Simulation summary

Task: estimate the r²SCAN result for Pt2Ti3LiO (space group Fd-3m).
Answer: total magnetic moment per atom 0.00 μ_B/atom

Q: What does r2SCAN+rVV10 give for Cd2Se3S (space group Pm)?
A: The total magnetic moment per atom is 0.00 μ_B/atom.

Task: estimate the r2SCAN+U result for rhodium vanadate (space group P2_12_12).
Answer: total magnetic moment per atom 0.00 μ_B/atom

Q: What does r²SCAN give for phosphorus oxynitride (space group P2_12_12_1)?
A: The total magnetic moment per atom is 0.00 μ_B/atom.